Calculated properties

CdHg₃Se₂Te₂ [R3m, no. 160] by Stillinger-Weber (force field) (remark: without LO-TO splitting) -> highest zone-center phonon 240 cm-1
LaAg₂Sn₂ [I4/mmm, no. 139] by DFT-r2SCAN -> lattice constant a 4.565 Å, lattice constant c 11.85 Å, density 7.963 g/cm³, mean distance to the nearest neighbour 2.919 Å, shortest distance between two atoms 2.770 Å
HfMnIrRh [F-43m] by HISS -> magnetic moment 1.3 μB/atom
WZnAl2 [I-4m2], (100) surface, 7.4 Å film by DFT-PBEsol -> work function 4.4 eV
Fe2Co7Si3 [Immm] by DFT-PBEsol -> volume 11 Å³/atom
MgZn₂S₂Se [Imm2, no. 44] by DFT-r2SCAN -> hole mass (harmonic mean over directions) 0.511 m_e
AcOCl [P4/nmm], neutral O vacancy, 24-atom cell by DFT-HSE06 -> calculated widest gap near the Fermi level 4.071 eV, calculated gap between filled and empty levels 1.633 eV
NaBe₄As₃ [P4/mmm, no. 123] by DFT-r2SCAN -> lattice constant a 3.723 Å, lattice constant c 9.438 Å
Sr₄Zn [Pm3̄m, no. 221], Ga at the Zn position, 1 in every 8 substituted by BEEF-vdW -> substitution energy -0.3 eV
D022 NbPd3 [I4/mmm], Au substituting for Pd (site 1 of 2), 1 in 27 by DFT-HSE06 -> density of states within about 0.4 eV of the Fermi level 0.363 states/eV per atom
V₁₂Ga₃Sn [Pmmm, no. 47] by r²SCAN+SOC -> density of states within about 0.4 eV of the Fermi level 1.281 states/eV per atom
Pd₄Ag₃Cu [C2/m, no. 12], Ni at the Pd position, 1 in every 16 substituted by DFT-r2SCAN -> density of states within about 0.4 eV of the Fermi level 0.598 states/eV per atom